Calculated properties

At the HSE06 hybrid DFT level, ordered Ba<sub>0.5</sub>Ca<sub>0.5</sub>F<sub>2</sub> (I4<sub>1</sub>/amd) (remark: without LO-TO splitting) shows a highest optical phonon frequency at Γ of 355 cm⁻¹.

According to PET-OMAD-S (machine-learned potential), TaZrMg (Cmme) (remark: without LO-TO splitting) has a highest optical phonon frequency at Γ of 237 cm⁻¹.

At the HSE12s level, ZnSrSi (P6<sub>3</sub>/mmc) (remark: without LO-TO splitting) shows a highest optical phonon frequency at Γ of 294 cm⁻¹.

At the GGA-PBEsol level, AlAg<sub>2</sub>Cu (I4/mmm) (remark: without LO-TO splitting) shows a highest optical phonon frequency at Γ of 254 cm⁻¹.

At the MACE-MPA-0 (machine-learned potential) level, NiAgRuTa (Pmmm) (remark: without LO-TO splitting) shows a highest optical phonon frequency at Γ of 231 cm⁻¹.

According to GGA-PBEsol, Rh<sub>3</sub>V<sub>2</sub> (Immm) (at a pressure of 12 GPa) (remark: without LO-TO splitting) has a highest optical phonon frequency at Γ of 280 cm⁻¹.

At the rev-vdW-DF2 level, CaF2-type platinum dialuminide (remark: without LO-TO splitting) shows a highest optical phonon frequency at Γ of 291 cm⁻¹.

According to HSE06 hybrid DFT, Sn<sub>2</sub>Ir<sub>2</sub>Zn (P-3m1) (remark: without LO-TO splitting) has a highest optical phonon frequency at Γ of 202 cm⁻¹.

According to r²SCAN+rVV10, PtSnTiSe<sub>6</sub> (P312) (at a pressure of 1.5 GPa) (remark: without LO-TO splitting) has a highest optical phonon frequency at Γ of 241 cm⁻¹.

According to HSE06 hybrid DFT, CuZrGeSi (P4/nmm) (remark: without LO-TO splitting) has a highest optical phonon frequency at Γ of 346 cm⁻¹.

According to EAM (force field), Mg4Co (I4/m) (remark: without LO-TO splitting) has a highest optical phonon frequency at Γ of 279 cm⁻¹.

According to PET-OMat-S (machine-learned potential), WAs<sub>2</sub> (tungsten diarsenide) (C2/m) (under uniaxial strain of +2% in the [010] direction) (remark: without LO-TO splitting) has a highest optical phonon frequency at Γ of 288 cm⁻¹.

At the GGA-PBEsol level, ZnBa<sub>2</sub>SeO<sub>6</sub> (Fm-3m) ((001)-plane biaxial strain: +2.4%) (remark: without LO-TO splitting) shows a highest optical phonon frequency at Γ of 617 cm⁻¹.

At the PET-OMat-S (machine-learned potential) level, ordered Ga<sub>0.5</sub>Al<sub>0.5</sub>P<sub>0.25</sub>Sb<sub>0.75</sub> (R3m) (remark: without LO-TO splitting) shows a highest optical phonon frequency at Γ of 411 cm⁻¹.

At the HSE06 hybrid DFT level, L10 IrV (P4/mmm) ((100)-plane biaxial strain: +0.5%) (remark: without LO-TO splitting) shows a highest optical phonon frequency at Γ of 252 cm⁻¹.

According to PET-OMat-S (machine-learned potential), Ni3TeO6-type ScSbMn<sub>2</sub>O<sub>6</sub> (remark: not the ground state; without LO-TO splitting) has a highest optical phonon frequency at Γ of 677 cm⁻¹.

According to GGA-PBEsol, Al<sub>3</sub>Cu<sub>4</sub>Ti (P4/mmm) (remark: without LO-TO splitting) has a highest optical phonon frequency at Γ of 337 cm⁻¹.

At the GGA-PBEsol level, LaCo2BGe (I4mm) (remark: without LO-TO splitting) shows a highest optical phonon frequency at Γ of 560 cm⁻¹.

According to GGA-PBEsol, NaAgCdGeSe4 (I-4) (-0.5% uniaxial strain along [100]) (remark: without LO-TO splitting) has a highest optical phonon frequency at Γ of 270 cm⁻¹.

According to GGA-PBEsol, KFrCl<sub>2</sub> (R-3m) (remark: without LO-TO splitting) has a highest optical phonon frequency at Γ of 142 cm⁻¹.

At the GGA-PBEsol level, NbCs<sub>3</sub>O<sub>2</sub>S<sub>2</sub> (Imm2) (remark: without LO-TO splitting) shows a highest optical phonon frequency at Γ of 812 cm⁻¹.

According to HSE06 hybrid DFT, AgZn2AlTe4 (I-42m) (remark: without LO-TO splitting) has a highest optical phonon frequency at Γ of 314 cm⁻¹.

At the GGA-PBEsol level, AcNaPH (P4/nmm) (remark: without LO-TO splitting) shows a highest optical phonon frequency at Γ of 972 cm⁻¹.

At the r2SCAN meta-GGA level, double perovskite Ba2ScTaO6 (Fm-3m) (remark: without LO-TO splitting) shows a highest optical phonon frequency at Γ of 813 cm⁻¹.